Simulation summary

We ran PBEsol+D3 on the theta-Al2O3 (0 0 1) surface (22.0 Å slab) (remark: doubtful: it includes the strain energy of another functional's geometry) and found that its surface energy is 2.2 J/m². In experiments on Al2O3 (phase not stated), the mean surface energy is 0.905 J/m² (face). When the (0001) surface of ilmenite-type ZnTiO3 (R-3) (9.4 Å film) is calculated with SevenNet-l3i5 (machine-learned potential), the surface energy is 0.5 J/m². When the Sc2GaAlN4 (11-20) surface (P3m1) (8.3 Å slab) is calculated with PBE (remark: doubtful: it includes the strain energy of another functional's geometry), the surface energy is 1.5 J/m². We ran r²SCAN on the (11-20) surface of LiBaBi (P-6m2) (7.3 Å film) (remark: doubtful: it includes the strain energy of another functional's geometry) and found that its surface energy is 0.7 J/m². We ran SevenNet-l3i5 (machine-learned potential) on the NiAs-type CrSb (11-20) surface (8.0 Å slab) and found that its surface energy is 1.1 J/m². We ran PBE+D3(BJ) on the CdZnO2 (11-20) surface (R3m) (6.9 Å slab) (remark: doubtful: it includes the strain energy of another functional's geometry) and found that its surface energy is 0.9 J/m². We ran PBEsol on the pyrite PdSe2 (0 1 0) surface (9.5 Å slab) and found that its surface energy is 0.3 J/m². When the MgV2O6 (1 1 0) surface (C2/m) (13.0 Å slab) is calculated with PBE (remark: doubtful: it includes the strain energy of another functional's geometry), the surface energy is 0.5 J/m². We ran optB86b-vdW on the CdSnTe2 (11-20) surface (R-3m) (4.4 Å slab) (remark: doubtful: it includes the strain energy of another functional's geometry) and found that its surface energy is 0.3 J/m². We ran LDA on the PdNiGaAs (0 1 0) surface (Pmn21) (5.6 Å slab) (remark: doubtful: it includes the strain energy of another functional's geometry) and found that its surface energy is 1.7 J/m². We ran revPBE on the BaAu2PbO4 (0 1 0) surface (C2/m) (3.8 Å slab) (remark: doubtful: it includes the strain energy of another functional's geometry) and found that its surface energy is 0.3 J/m². We ran r2SCAN+D3(BJ) on the LuGaO3 (11-20) surface (R3c) (10.8 Å slab) (remark: doubtful: it includes the strain energy of another functional's geometry) and found that its surface energy is 1.6 J/m².